DFT results

chalcopyrite MgGeAs₂ was studied in r²SCAN, where its largest Pockels coefficient equals 4.87 pm/V, its largest n3r equals 154 pm/V and its largest n3r over the permittivity along the field equals 12.7 pm/V.

Within r²SCAN, CdGa₄P₄S [#160] is found to have a largest Pockels coefficient of 2.26 pm/V, a largest n3r of 57.1 pm/V and a largest n3r over the permittivity along the field of 5.09 pm/V.

Bi(HSeO3)(SeO3) [Cmc21] was studied in r²SCAN and r²SCAN+rVV10, where its largest Pockels coefficient equals 4.75 pm/V, its largest n3r equals 23.9 pm/V and its largest n3r over the permittivity along the field equals 5.13 pm/V.

HgGeSe [Pmn21] was studied in r²SCAN and r²SCAN+rVV10, where its largest Pockels coefficient equals 8.35 pm/V, its largest n3r equals 460 pm/V and its largest n3r over the permittivity along the field equals 18.6 pm/V.

thoreaulite (SnTa₂O₆) was studied in r²SCAN, where its largest Pockels coefficient equals 0.00 pm/V, its largest n3r equals 0.00 pm/V and its largest n3r over the permittivity along the field equals 0.00 pm/V.

Within r²SCAN, Bi₂O₃ [#114] is found to have a largest Pockels coefficient of 1.89 pm/V, a largest n3r of 25.9 pm/V and a largest n3r over the permittivity along the field of 0.65 pm/V.

Within r²SCAN, GaO [#44] is found to have a largest Pockels coefficient of 1.27 pm/V, a largest n3r of 9.53 pm/V and a largest n3r over the permittivity along the field of 1.35 pm/V.

Sr₄SbAsO [#107] was studied in r²SCAN and r²SCAN+rVV10, where its largest Pockels coefficient equals 1.61 pm/V, its largest n3r equals 29.8 pm/V and its largest n3r over the permittivity along the field equals 2.08 pm/V.

Within r²SCAN and r²SCAN+rVV10, ordered Cd₀.₅Zn₀.₅Te [#8] is found to have a largest Pockels coefficient of 4.95 pm/V, a largest n3r of 104 pm/V and a largest n3r over the permittivity along the field of 9.86 pm/V.

Within r²SCAN, Y₂AgAuO₄ [#187] is found to have a largest Pockels coefficient of 0.19 pm/V, a largest n3r of 2.11 pm/V and a largest n3r over the permittivity along the field of 0.19 pm/V.

Within r²SCAN, AgBiCr4O14 [I4] is found to have a largest Pockels coefficient of 3.85 pm/V, a largest n3r of 39.1 pm/V and a largest n3r over the permittivity along the field of 1.61 pm/V.

NaCu₃Te₂ [#166] was studied in r²SCAN, where its largest Pockels coefficient equals 0.00 pm/V, its largest n3r equals 0.00 pm/V and its largest n3r over the permittivity along the field equals 0.00 pm/V.

Ca₁₀V₆O₂₅ [#174] was studied in r²SCAN, where its largest Pockels coefficient equals 2.26 pm/V, its largest n3r equals 14.0 pm/V and its largest n3r over the permittivity along the field equals 1.22 pm/V.

HfPtSn [F-43m] was studied in r²SCAN, where its largest Pockels coefficient equals 0.59 pm/V, its largest n3r equals 33.1 pm/V, its largest n3r over the permittivity along the field equals 1.77 pm/V and its refractive index equals 3.835.

PbZrO4 [I41md] was studied in r²SCAN, where its largest Pockels coefficient equals 2.04 pm/V, its largest n3r equals 24.7 pm/V and its largest n3r over the permittivity along the field equals 1.08 pm/V.

CaIn₂ZrO₆ [#146] was studied in r²SCAN, where its largest Pockels coefficient equals 2.12 pm/V, its largest n3r equals 18.2 pm/V and its largest n3r over the permittivity along the field equals 1.36 pm/V.

Within r²SCAN, HgBeSe₂ [#122] is found to have a largest Pockels coefficient of 11.6 pm/V, a largest n3r of 273 pm/V and a largest n3r over the permittivity along the field of 15.3 pm/V.

MgGa₂SiAs₄ [#121] was studied in r²SCAN, where its largest Pockels coefficient equals 3.24 pm/V, its largest n3r equals 107 pm/V and its largest n3r over the permittivity along the field equals 8.60 pm/V.

CsSiB₃O₇ [#33] was studied in r²SCAN, where its largest Pockels coefficient equals 1.03 pm/V, its largest n3r equals 4.05 pm/V and its largest n3r over the permittivity along the field equals 0.78 pm/V.

Ag₂ZnSiO₄ [#82] was studied in r²SCAN, where its largest Pockels coefficient equals 6.13 pm/V, its largest n3r equals 51.6 pm/V and its largest n3r over the permittivity along the field equals 4.44 pm/V.

WMo₂Te₆ [#156] was studied in r²SCAN and r²SCAN+rVV10, where its largest Pockels coefficient equals 0.36 pm/V, its largest n3r equals 8.76 pm/V and its largest n3r over the permittivity along the field equals 0.93 pm/V.

Within r²SCAN, Li4Be3(PO4)3Br [P-43n] is found to have a largest Pockels coefficient of 0.42 pm/V, a largest n3r of 1.64 pm/V, a largest n3r over the permittivity along the field of 0.32 pm/V and a refractive index of 1.572.

Within r²SCAN, ordered Hg₀.₂₅Zn₀.₇₅S [#215] is found to have a largest Pockels coefficient of 4.93 pm/V, a largest n3r of 74.7 pm/V, a largest n3r over the permittivity along the field of 6.94 pm/V and a refractive index of 2.475.

Bi₂WO₆ [#29] was studied in r²SCAN, where its largest Pockels coefficient equals 13.0 pm/V, its largest n3r equals 174 pm/V and its largest n3r over the permittivity along the field equals 4.74 pm/V.